Simulation summary

hydroxylated α-cristobalite SiO2(101) (4.9 OH/nm², single silanols), etch step (*O)Si(CH3)3 + HF(g) + NH3(g) → *OH + NH3(g) + SiF(CH3)3(g) (HF breaking the last Si-O back bond, with NH3 as the proton's relay), 1.63 nm² cell
functional: HSE06-D3(BJ)//r²SCAN+rVV10 with a ωB97M-V cluster correction
remark: r2SCAN+rVV10 missed its lab check on barriers; a higher saddle may lie on the way; a lower path may exist; other bonds change too; the saddle covers only a later part of the step
E_a (from the adsorbed state): 1.33 eV
transition state energy E_TS referenced to the free reactants: -0.22 eV
overall E_a (max. rise from any state to a later one, incl. desorption): 1.56 eV

otherwise H-terminated Si(001)-(2×1) with rebonded SB steps, reaction Br* + H* → HBr(g) (recombinative desorption) at two neighbouring rebonded atoms at a step's foot (Si-Br and Si-H), 4.73 nm² cell
functional: rev-vdW-DF2//r²SCAN+rVV10
remark: r2SCAN+rVV10 missed its lab check on barriers; no saddle was found
activation energy: 3.18 eV

OH-covered a-InGaZnO4 with 6.9 OH nm⁻², reaction O-H* + AlMe3 → O-AlMe2* + CH4 (first ligand exchange), 1.16 nm² cell
functional: ωB97M-V//r²SCAN+rVV10
remark: r2SCAN+rVV10 missed its lab check on barriers; one patch of a glass that a learned potential made
E_a from the adsorbed state: 0.58 eV
relative energy of the transition state (zero = separated reactants): -1.21 eV
E_b,rev referenced to the adsorbed products: 2.14 eV

disordered RuO2 layer on Ru(0001), with 3.8 OH per nm² (a model of ruthenium's native oxide), reaction pyridine → C5H4N* + H* (by C-H scission), 1.57 nm² cell
functional: rev-vdW-DF2//r²SCAN+rVV10
remark: r2SCAN+rVV10 missed its lab check on barriers; includes a rearrangement of the surface; its electronic state is in doubt; one patch of a glass that a learned potential made
activation barrier relative to the adsorbed state: 1.46 eV

H-passivated 4H-SiC(0001), reaction SiH3(g) + H* → SiH4(g) (abstraction by a radical) at a surface Si atom, 0.98 nm² cell
functional: HSE06-D3(BJ)//r²SCAN+rVV10 with a CCSD(T) cluster correction
remark: r2SCAN+rVV10 missed its lab check on barriers; a barrierless path may exist
E_a from the adsorbed state: 0.38 eV
relative energy of the transition state (zero = separated reactants): 0.17 eV
E_b,rev referenced to the adsorbed products: 0.31 eV
effective energy barrier including the desorption step (largest climb from any state to any later state): 0.38 eV

otherwise H-covered Si(110), reaction CH3* + H* → CH4(g) (recombinative desorption) at two top atoms that surface each other across a trough (Si-CH3 and Ge-H), 1.25 nm² cell
functional: HSE06-D3(BJ)//r²SCAN+rVV10 with a CCSD(T) cluster correction
remark: r2SCAN+rVV10 missed its lab check on barriers
activation barrier (from the start of the path): 2.98 eV

amorphous H12Si108 (a-Si:H, 10 at.% H), reaction Si-Si + NH3 → Si-NH2 + H-Si of one molecule with one Si-Si bond, at the bond with the lowest transition state found
functional: r²SCAN on r²SCAN+rVV10 geometries
remark: barely checked against measurements; a learned potential made the glass; probably about 0.2 eV too low, to judge by coupled cluster on molecules; includes the molecule's move from another atom, where it may react more easily
E_act with respect to the molecule's most favorable state next to the bond: 1.83 eV

amorphous Al2O3 film surface with an areal OH density of 7.2/nm², reaction [C4H10O3P]* + Mo(PhEt)2 → [C4H10O3P]Mo(PhEt)* + PhEt (Mo(PhEt)2 = bis(ethylbenzene)molybdenum) at a full inhibitor layer of butylphosphonic acid (bound by BuPO3H2 + OH* → PC4H10O3* + H2O; 5.4 per nm²), 1.11 nm² cell
functional: rev-vdW-DF2//r²SCAN+rVV10
remark: not checked against measurements; crowded by its periodic images; from a constrained structure, not a true saddle; one patch of a glass that a learned potential made; the constraint may raise the top; the reference layer relaxed to a lower form; the slab has a lower form
activation barrier relative to the adsorbed state: 4.12 eV

Cu2O(100) with 5.6 bridging OH per nm² (a model of copper's native oxide), reaction O-H* + Ru(EtCp)(NC4H4) → O-Ru(EtCp)* + pyrrole (Ru(EtCp)(NC4H4) = (ethylcyclopentadienyl)(pyrrolyl)ruthenium), 1.43 nm² cell
functional: HSE06-D3(BJ)//r²SCAN+rVV10
remark: r2SCAN+rVV10 missed its lab check on barriers; a higher saddle may lie on the way
activation barrier relative to the adsorbed state: 1.69 eV
ΔE_TS (vs. separated reactants): 0.41 eV

beta-Si3N4 (0001) surface, 6.0 NH2/nm² + 6.0 NH/nm², reaction N-H* + GaEt3 → N-GaEt2* + C2H6 (first ligand exchange), 1.50 nm² cell
functional: HSE06-D3(BJ)//r²SCAN+rVV10
remark: r2SCAN+rVV10 missed its lab check on barriers
E_a from the adsorbed state: 1.38 eV
relative energy of the transition state (zero = separated reactants): 0.12 eV
E_b,rev referenced to the adsorbed products: 1.46 eV
effective energy barrier including the desorption step (largest climb from any state to any later state): 1.38 eV

amorphous HfO2 with 6.7 OH per nm², reaction OH* + Hacac → acac* + H2O (Hacac = acetylacetone (enol)), 1.19 nm² cell
functional: rev-vdW-DF2//r²SCAN+rVV10
remark: r2SCAN+rVV10 missed its lab check on barriers; one patch of a glass that a learned potential made
activation barrier relative to the adsorbed state: 0.40 eV
ΔE_TS (vs. separated reactants): -0.77 eV

TiN(100) surface, no adsorbates or surface termination groups, reaction Hf(NMe2)4 → Hf(NMe2)3* + NMe2* (dissociative adsorption), 1.16 nm² cell
functional: RPBE//r²SCAN+rVV10
remark: r2SCAN+rVV10 missed its lab check on barriers; crowded by its periodic images; its electronic state is in doubt
E_a from the adsorbed state: 1.29 eV
relative energy of the transition state (zero = separated reactants): 1.97 eV
activation energy of the reverse reaction: 0.94 eV
overall energy barrier (largest rise from any state to a later one): 1.97 eV

a-WO3 surface (4.1 OH nm⁻²) representing the native oxide of tungsten, reaction O-H* + Ru(PhEt)(Et-chd) → O-Ru(Et-chd)(PhEt·H)* (Ru(PhEt)(Et-chd) = (1-ethyl-1,4-cyclohexadiene)(ethylbenzene)ruthenium), 1.46 nm² cell
functional: rev-vdW-DF2//r²SCAN+rVV10
remark: r2SCAN+rVV10 missed its lab check on barriers; a lower path may exist; an electron probably moves on adsorption; crowded by its periodic images; may be too low, as electrons probably enter the slab's coarsely sampled conduction band; one patch of a glass that a learned potential made; the adsorbed molecule is an ion
activation barrier relative to the adsorbed state: 0.72 eV

H-passivated Ge(100)-(2×1), each dimer atom bonded to one H, reaction Ge-H* + MoO2Cl2 → Ge-Cl* + MoHO2Cl (ligand's swap with surface hydrogen), 1.28 nm² cell
functional: HSE06-D3(BJ)//r²SCAN+rVV10 with a CCSD(T) cluster correction
remark: not checked against measurements
E_a from the adsorbed state: 0.96 eV
E_b,rev referenced to the adsorbed products: 0.40 eV

hydroxylated monoclinic ZrO2(-111) with 4.5×10¹⁴ cm⁻² bridging OH groups, reaction O-H* + O-Zr(C5H5)(NMe2)2* → (O)2Zr(C5H5)(NMe2)* + HNMe2 (later ligand exchange; following O-H* + ZrCp(NMe2)3 → O-Zr(C5H5)(NMe2)2* + HNMe2; the grafted Zr is bonded to two O of the surface), 1.33 nm² cell
functional: RPBE//r²SCAN+rVV10
remark: r2SCAN+rVV10 missed its lab check on barriers; a higher saddle may lie on the way; may be largely strain
activation energy: 0.31 eV
E_b,rev referenced to the adsorbed products: 0.74 eV

clean Al0.25Ga0.75N(10-10) surface, reaction NH3(g) → NH2* + H* (dissociative adsorption; NH2 goes to the Ga atom and H to the N atom) at two bonded surface atoms (bare Ga and bare N), 1.29 nm² cell
functional: HSE06-D3(BJ)//r²SCAN+rVV10
remark: r2SCAN+rVV10 missed its lab check on barriers; one random arrangement of the alloy; the adsorbed state is at another site
E_a from the adsorbed state: 1.17 eV

clean anatase TiO2(101), etch step CHF3(g) → CHF2 (on 1 O and 1 Ti) + F (on 1 Ti) (CHF3 breaking its C-F bond), 1.16 nm² cell
functional: ωB97M-V//r²SCAN+rVV10
remark: not checked against measurements
E_a from the adsorbed state: 1.74 eV
apparent activation barrier relative to the separated reactants: 1.23 eV
activation energy of the reverse reaction: 2.53 eV
overall barrier (largest rise from any state to a later one): 1.74 eV

amorphous MoO3 with 4.1 OH per nm² (a model of molybdenum's native oxide), reaction O-H* + MoCl5 → O-MoCl4* + HCl (with that O pulled off the surface), 1.46 nm² cell
functional: r²SCAN+rVV10
remark: this method missed its lab check on barriers; from a constrained structure, not a true saddle; one patch of a glass that a learned potential made
activation barrier relative to the adsorbed state: 0.84 eV
ΔE_TS (vs. separated reactants): -0.29 eV

Mo(110) (clean surface), reaction H2 → H* + H*, 1.12 nm² cell
functional: rev-vdW-DF2//r²SCAN+rVV10
remark: r2SCAN+rVV10 missed its lab check on barriers
activation barrier relative to the adsorbed state: 0.07 eV
ΔE_TS (vs. separated reactants): -0.34 eV

biaxially strained (−1.5%) clean Si(001)-(2×1), reaction Te (adatom) + Si (top layer) → Te (top layer) + Si (adatom) (an adatom's exchange into the top layer), 2.29 nm² cell
functional: RPBE//r²SCAN+rVV10
remark: not checked against measurements
activation energy: 1.73 eV
activation energy of the reverse reaction: 0.99 eV